Computed values

CsCl-type BeTi, Cu-on-Ti substitution (Cu_Ti), 1 of 32 replaced; r2SCAN+rVV10 (remark: doubtful); net spin magnetic moment per cell: 0.973 μB; largest local magnetic moment (spin contribution): 0.127 μB